1. α-GaN, nitrogen interstitial (Nᵢ), charge +1, Cs symmetry, local vibrational mode: the 2nd highest of 2, in a phonon gap: DFT-r2SCAN (remark: its lab check passed, but had no case like this) isotope shift of the harmonic wavenumber (¹⁵N in place of ¹⁴N at the defect's N) -5.4 cm-1, isotope shift of the harmonic wavenumber (¹⁵N in place of ¹⁴N at an N 1.26 Å from the defect's N) -5.2 cm-1
2. Al(CH₃)/Al₃Ta(110) adlayer system with Al termination, 1.4 nm² cell: rev-vdW-DF2 (remark: at best metastable in rev-vdW-DF2) work function (12.9 per nm²) 4.16 eV
3. 3C-SiC (F-43m), K on C's site, charge +3: DFT-PBEsol (remark: from a small supercell, whose images affect the defect strongly) on-site force constant of K (in any direction) 5.6 eV/Å²
4. initially bare β-Si3N4(10-10), after replacing 0.8 N per nm² by 3 Cl each, 1.32 nm² cell: HSE06//r²SCAN+rVV10 (remark: a rebuilt layer, which a real surface needn't reach) highest occupied level of the slab's upper half (relative to vacuum) -6.98 eV, lowest unoccupied level of the slab's upper half (relative to vacuum) -2.65 eV